First-principles data

Li2CaSiO4 (No. 121), valence-band holes | r2SCAN with spin–orbit coupling | highest power factor over relaxation time (300 K): 12 ×10¹⁰ W/(m K² s) | highest power factor over relaxation time (600 K): 32 ×10¹⁰ W/(m K² s) | highest power factor over relaxation time (900 K): 43 ×10¹⁰ W/(m K² s)
CuSnSbSe3 (P21/m), holes | HSE06 with spin–orbit coupling | highest power factor over relaxation time (300 K): 12 ×10¹⁰ W/(m K² s) | highest power factor over relaxation time (600 K): 33 ×10¹⁰ W/(m K² s) | highest power factor over relaxation time (900 K): 59 ×10¹⁰ W/(m K² s)
In2Ga3As3S3 (No. 25), n-type carriers | HSE06 with spin–orbit coupling | highest power factor over relaxation time (with a coefficient of at least 100 microvolt per K, 300 K): 1.5 ×10¹⁰ W/(m K² s) | highest power factor over relaxation time (with a coefficient of at least 100 microvolt per K, 600 K): 4.1 ×10¹⁰ W/(m K² s) | highest power factor over relaxation time (with a coefficient of at least 100 microvolt per K, 900 K): 12 ×10¹⁰ W/(m K² s)
AgInGeSe4 (No. 82), valence-band holes | r2SCAN with spin–orbit coupling | highest power factor over relaxation time (300 K): 31 ×10¹⁰ W/(m K² s) | highest power factor over relaxation time (600 K): 42 ×10¹⁰ W/(m K² s) | highest power factor over relaxation time (900 K): 44 ×10¹⁰ W/(m K² s)
SmBi2O4Cl (No. 123), valence-band holes | r2SCAN with spin–orbit coupling | highest power factor over relaxation time (with a coefficient of at least 100 microvolt per K, 300 K): 12 ×10¹⁰ W/(m K² s)
ordered BaZr0.5Ti0.5S3 (No. 166), n-type carriers | HSE06 with spin–orbit coupling | highest power factor over relaxation time (with a coefficient of at least 100 microvolt per K, 300 K): 2.1 ×10¹⁰ W/(m K² s) | highest power factor over relaxation time (with a coefficient of at least 100 microvolt per K, 600 K): 6.2 ×10¹⁰ W/(m K² s) | highest power factor over relaxation time (with a coefficient of at least 100 microvolt per K, 900 K): 19 ×10¹⁰ W/(m K² s)
BaLaAgO3 (No. 11), valence-band holes | r2SCAN with spin–orbit coupling | highest power factor over relaxation time (300 K): 18 ×10¹⁰ W/(m K² s) | highest power factor over relaxation time (600 K): 26 ×10¹⁰ W/(m K² s) | highest power factor over relaxation time (900 K): 28 ×10¹⁰ W/(m K² s)
Sr5Sn2P6 (Pbam), electrons | HSE06 with spin–orbit coupling | highest power factor over relaxation time (with a coefficient of at least 100 microvolt per K, 300 K): 2.5 ×10¹⁰ W/(m K² s) | highest power factor over relaxation time (with a coefficient of at least 100 microvolt per K, 600 K): 12 ×10¹⁰ W/(m K² s)